Within SCAN, barium hafnium ruthenium arsenide (BaHfRuAs$_2$) (No. 119) (remark: doubtful: it includes the strain energy of another functional's geometry) is found to have a formation energy per atom of -0.95 eV/atom.

Within vdW-DF2, calcium cadmium oxide (Ca$_3$CdO$_4$) (No. 47) is found to have a formation energy per atom of -2.88 eV/atom.

Within MACE-MPA-0 (machine-learned potential), tungsten carbide (W$_3$C$_2$) (No. 167) is found to have a formation energy per atom of -0.05 eV/atom.

the La-Ag-In-Ga compound LaAgInGa$_2$ (No. 44) was studied in BLYP, where its formation energy per atom equals -0.37 eV/atom.

Within LDA, WTa$_2$CB$_2$ (No. 38) (remark: doubtful: it includes the strain energy of another functional's geometry) is found to have a formation energy per atom of 0.06 eV/atom.

the La-Ag compound LaAg (No. 63) was studied in r2SCAN, where its formation energy per atom equals -0.26 eV/atom.

CmPt2 (Fd-3m) was studied in optPBE-vdW, where its formation energy per atom equals -1.06 eV/atom.

Within SevenNet-0 (machine-learned potential), iron cobalt palladium nitride (FeCo$_2$PdN) (No. 123) is found to have a formation energy per atom of -0.06 eV/atom.

Within PET-OMAD-S (machine-learned potential), rubidium sodium phosphide (Rb$_2$NaP) (No. 194) is found to have a formation energy per atom of -0.23 eV/atom.

CsCaAs (P4/nmm) was studied in WC, where its formation energy per atom equals -1.04 eV/atom.

Within PBEsol, cesium niobium oxide (Cs$_3$NbO$_4$) (No. 44) is found to have a formation energy per atom of -2.20 eV/atom.

zirconium gold phosphide (Zr$_6$AuP$_2$) (No. 189) was studied in rMS-RPBEl (remark: doubtful: it includes the strain energy of another functional's geometry), where its formation energy per atom equals -0.84 eV/atom.